First-principles data

Compound; Case; Theory; Remark; Result
freestanding (101)-oriented tetragonal HfO₂ (P42/nmc) thin film with a thickness of 5 cation layers; indexed with a = 3.6 Å, b = 3.6 Å, c = 5.2 Å, coverage of 5 H₂O per 45 Å² on each surface; one-shot HSE06 on r²SCAN+rVV10 orbitals and geometries; "this method missed its lab check; it may have no barrier to the lower form; some molecules are loosely bound and turn easily; sensitive to the arrangement of H; only metastable; the k-mesh can miss a band edge"; ionisation energy (from the bulk band edge, mean of both faces) 6.33 eV
initially bare monoclinic ZrO2(-111), after replacing 6.8 O per nm² by 2 Br each; 1.33 nm² cell; HSE06//r²SCAN+rVV10; a rebuilt layer, which a real surface needn't reach; "highest occupied level of the slab's upper half (relative to vacuum) -7.77 eV; lowest unoccupied level of the slab's upper half (relative to vacuum) -4.37 eV"
a regular As-As bond near the interface of Al2O3 on As-terminated In0.5Ga0.5As(001); 1.2 Å into the In0.5Ga0.5As from interface 1, the upper As-terminated (001) face of In0.5Ga0.5As against Al2O3, total charge 0, reaction: among the atoms of As-As + NH3, a step that breaks As-Al, O-Al and N-H and forms As-H; HSE06 + transition-state theory with a kT/h prefactor; "one path at one site in one model; a more direct path may be much lower; the products have a lower arrangement; not checked against measurements"; "log10 of the zero-point-corrected reverse rate per second (at 125 °C) 1.5; log10 of the zero-point-corrected reverse rate per second (at 400 °C) 6.4"
amorphous In-Ga-Zn oxide (In:Ga:Zn = 1:1:2); "O atom (bonded to 2 In, 1 Ga and 1 Zn; 3.38 Å from the defect) at an O vacancy (charge +2; the missing O was bonded to 2 In and 2 Zn; nearest metals Zn at 1.8 Å, In at 2.3 Å, In at 2.3 Å, Zn at 2.8 Å and Ga at 3.3 Å)"; r²SCAN; "not checked against measurements; a learned potential made the glass; without the cell's charged background, about 0.2 eV higher per unit of positive charge; with the core hole its sign may differ"; "initial-state O 1s binding-energy shift (relative to its element's mean in the defect-free film) 0.91 eV; initial-state O 1s binding-energy shift (relative to the same atom without the defect) 0.07 eV"
the reaction Ni(CH2CHCH2)(Cp)* → Ni(CH2CHCH)(Cp)* + H* on Ni-terminated δ-Ni2Si(100) (axes b < a < c) precovered with 4.8 I per nm²; 1.05 nm² cell; rev-vdW-DF2; "this method missed its lab check on clean surfaces' barriers; the barrier may be too high, as the path starts above the reactants' lowest state; the layer rearranges into a higher form than its reference, and a lower one may exist; it binds differently on the clean surface"; energy of the transition state less that on the clean surface, both relative to the gas 3.25 eV
α-cristobalite SiO2(101) with 4.9 single silanols per nm²; "band of the O-H stretch of hydrogen-bonded OH bonded to Si (the 3rd highest in wavenumber of 3 such; one mode per cell) at the reacting site after the step O-SiMe3* + Sn(NMe2)4 → O-Sn(NMe2)3* + SiMe3(NMe2) (earlier: SiMe3(NMe2) binds at O-H and loses NMe2 as HNMe2), 1.6 nm² cell"; GGA-PBEsol; "such values missed their lab check in r2SCAN+rVV10; the product may have lower forms"; harmonic wavenumber 2510 cm-1
the reaction Ni(CH2CHCH2)(Cp)* → Ni(cyclo[CCHCHCHCH])(CH2CHCH2)* + H* on Al/Ni-terminated NiAl(110) precovered with 12.8 Al per nm²; 0.94 nm² cell; harmonic transition-state theory on RPBE//rev-vdW-DF2; "the surface itself rearranges; an adsorbate's ring lies on the surface, and has nearly left its metal; an adsorbed state may be short-lived; a lower path, on which other bonds change too, may exist"; log10 of the backward rate constant in s⁻¹ (300 °C, per site at unit coverages) -5.9
rearranged form of fluorinated β-Ga2O3(010), with terminal F and bridging F; recoil ejection of O from the surface, PKA: O, 3 O-Ga bonds to the surface, depth 1.75 Å below the highest atom, recoil energy 12.45 eV at polar angle 50° from the outward normal, random unblocked azimuth, 1.37 nm² cell, 0 K, single MD trajectory; r²SCAN molecular dynamics; -; "gain in potential energy (at 6.87 fs) 2.92 eV; gain in potential energy (at 14.79 fs) 7.67 eV; gain in potential energy (at 25.26 fs) 8.12 eV; gain in potential energy (at 36.03 fs) 9.09 eV; gain in potential energy (at 48.69 fs) 10.41 eV; gain in potential energy (at 66.17 fs) 10.35 eV"